| Compound | Case | Method | Remark | Activation barrier with respect to the separately adsorbed reactants [eV] |
|---|---|---|---|---|
| the reaction acac* + H2O* → Hacac* + OH* on Ru(10-11) | Hacac: acetylacetone (enol), acac: acetylacetonate | r²SCAN+rVV10//rev-vdW-DF2 | the same calculation in rev-vdW-DF2 missed its lab check; the saddle is mainly another motion than the bond's breaking | 0.63 |
| reaction N(CH$_3$)$_3$* + O* → CH$_3$N(CH$_2$)CH$_3$* + OH* on the Mo(110) surface | - | r²SCAN+rVV10//rev-vdW-DF2 | the same calculation in rev-vdW-DF2 missed its lab check | 1.40 |
| Langmuir–Hinshelwood step cyclo[CH(O)CHCH$_2$CH$_2$CHCH](a) + O(a) → cyclo[CH(O)CHCH$_2$CHCHCH](a) + OH(a) over Rh(211) | - | rev-vdW-DF2 | this method missed its lab check | 0.97 |